| formula | space group | functional | remark | formation energy [eV per atom] | lab value |
|---|---|---|---|---|---|
| rhombohedral Sc$_2$Cu$_3$In$_2$ | R$\bar{3}$m | r2SCAN+SOC | - | -0.2 | - |
| monoclinic Sr$_4$TeSI$_2$ | P2/m | optB88-vdW | - | -1.7 | - |
| orthorhombic In$_3$GaP$_2$As$_2$ | Amm2 | LDA | doubtful: it includes the strain energy of another functional's geometry | -0.2 | - |
| hexagonal NbAuAl | P6$_3$/mmc | MS2 | - | -0.3 | - |
| tetragonal Sc$_2$S | P4/nmm | LDA | - | -1.4 | - |
| orthorhombic SnSi$_4$C | Imm2 | OFR2 | - | 0.3 | - |
| ordered PbS<sub>0.25</sub>Se<sub>0.25</sub>Te<sub>0.5</sub> | R3m | r2SCAN+rVV10+SOC | - | -0.5 | - |
| orthorhombic CsRbTe$_2$ | Pmc2$_1$ | LDA | doubtful: it relaxed to a cell whose proportions differ from the given one's by over 8% | -1.0 | - |
| Ca3Ti2O7 | I4/mmm | r2SCAN | - | -3.4 | Ca3Ti2O7 (Cmc21): formation enthalpy -3999.1 kJ/mol, or -3.454 eV/atom (298 K) |
| triclinic Cd$_2$SiSeS$_3$ | P1 | LDA | doubtful: it includes the strain energy of another functional's geometry | -0.6 | - |
| monoclinic WRuSiGe$_3$ | Cm | r2SCAN | - | 0.0 | - |
| fluorite-type SnO2 | Fm-3m | SevenNet-l3i5 (machine-learned potential) | - | -1.4 | SnO2 (P42/mnm): formation enthalpy -137.8 kcal/mol (crystalline) |